1. pristine ($\bar{1}$11) facet of m-HfO$_2$, Hf atom (in C9H24HfN3; bonded to 3 N, and to 3 O of the surface) of the adsorbed product of the step Hf(NEtMe)4 → Hf(NEtMe)3* + NEtMe*, areal coverage of 0.76 per square nanometer: r2SCAN ΔSCF on r2SCAN+rVV10 geometries (remark: its lab check passed, but had no case like this; its calibration, in a metal, may not carry over; the product may have lower forms; less sure for a transition metal in a compound) core-level Hf 4f7/2 binding energy (from the vacuum level of the adsorbate-free surface, calibrated to one measured line) 21.18 eV